Simulation summary

formula; space group; case; functional; remark; result; lab value
AgSn₂As₃; Cc; (0 1 0)-oriented surface; r2SCAN+rVV10; -; work function 4.7 eV; -
Sr8Ca15MnSb16; Cm; -; HSEsol; -; ΔE_f -1.1 eV atom⁻¹; -
orthorhombic LaVO₃; -; -; DFT-r2SCAN; -; "elastic shear modulus 73 GPa; Young's modulus 194 GPa"; -
Cd₂P₂O₇; C2/c; -; the study of doping limits (r2SCAN, against HSE06's band edges); -; "n-type doping limit below the conduction band minimum 0.27 eV; Fermi-level limit for hole doping, measured upward from the top of the valence band 0.82 eV"; -
MgZr₄C₃; P6₃/mmc; -; DFT-r2SCAN; -; V/N 16 A^3/atom; -
ScZnAl₂; P4/mmm; -; DFT-r2SCAN; -; bulk modulus B 91 GPa; -
AuCu3-type ScIn₃; -; (2 2 1)-oriented surface; DFT-r2SCAN; -; work function 4.0 eV; -
KSbClF₃; Pbca; -; DFT-r2SCAN; -; ΔE_f -2.4 eV atom⁻¹; -
HfSnO₄; P2/c; -; r2SCAN+rVV10; -; net spin moment 0.0 μB per atom; -
FeTaSe3; P21/m; -; r2SCAN+rVV10; -; bulk modulus B 34 GPa; -
Co₃Al₃Si; R3̄m; -; DFT-r2SCAN; -; "elastic shear modulus 101 GPa; Young's modulus 253 GPa"; -
LiYGe; P-62m; -; DFT-r2SCAN; -; ΔE_f -0.8 eV atom⁻¹; -
Sc₂InN; Cmcm; neutral In vacancy; DFT-r2SCAN; -; change in net magnetic moment per vacancy -0.33 Bohr magnetons; -
LiBaP; P63/mmc; -; r2SCAN+rVV10; -; ΔE_f -1.1 eV atom⁻¹; -
Ag₂ZnSnSeS₃; Cm; -; DFT-r2SCAN; -; V/N 24 A^3/atom; -
Be₂Ge₂As₃P; C2; -; r2SCAN+rVV10; -; "density 4.57 g/cm3; formation energy ΔE_cp relative to the most competing phases 3 meV per atom; cohesive energy E_c 3.84 eV atom⁻¹"; -
Ba2SrWO6; C2/m; -; r2SCAN+rVV10; -; V/N 16 A^3/atom; -
matlockite-type BaClF; -; -; DFT-r2SCAN; -; ΔE_f -3.6 eV atom⁻¹; -
Nb₄VO₁₂; P1; -; r2SCAN+U; -; "density 4.75 g/cm3; formation energy ΔE_cp relative to the most competing phases 49 meV per atom"; -
Heusler ScAu₂In; -; -; DFT-r2SCAN; -; "elastic shear modulus 25 GPa; Young's modulus 71 GPa"; -
Ga₂BiP; I4̄2d; S at the P position; a hydrogen-like model (on r2SCAN+rVV10's band mass); a hydrogen-like estimate; "min(E_T − E_V, E_C − E_T) for the deepest defect level in HSE06 0.00 eV; ionisation energy of the S donor (E_CBM − E_D) from HSE06 0.00 eV"; -
Be₁₅Sn₁₆CP₃₂; P4̄; -; DFT-r2SCAN; -; net spin moment 0.0 μB per atom; -
ordered Hg₀.₂Cd₀.₈S; I4̄; -; r2SCAN+rVV10; -; "density 5.35 g/cm3; formation energy ΔE_cp relative to the most competing phases 12 meV per atom; cohesive energy E_c 2.81 eV atom⁻¹"; Hg0.2Cd0.8S (phase not stated): density 5.492 g/cm³ (orthorhombic, calculated from X-ray cell)
ordered Ga₀.₂₅Al₁.₇₅O₃; R3̄; Cu at the Ga position; r2SCAN, against HSE06's band edges; -; "donor ionisation energy (E_C − E_D) 6.38 eV; acceptor ionisation energy (E_A − E_V) 3.15 eV; min(E_T − E_V, E_C − E_T) for the deepest defect level 3.15 eV"; -